{"compound": "Zr2Rh6B", "space_group": "Fm-3m", "method": "r²SCAN", "dimensionless electron–phonon coupling λel-ph": 0.325, "electron mean free path λ (300 K) [nm]": 8.195}
{"compound": "NbWCN", "space_group": "#31", "method": "GGA-PBEsol", "dimensionless electron–phonon coupling λel-ph": 0.116, "electron mean free path λ (300 K) [nm]": 22.86}
{"compound": "IrCuAl2", "space_group": "#67", "method": "r²SCAN", "remark": "doubtful", "dimensionless electron–phonon coupling λel-ph": 0.186, "electron mean free path λ (300 K) [nm]": 59.98}
{"compound": "HfZrB4", "space_group": "#47", "method": "r²SCAN", "dimensionless electron–phonon coupling λel-ph": 0.131, "electron mean free path λ (300 K) [nm]": 45.84}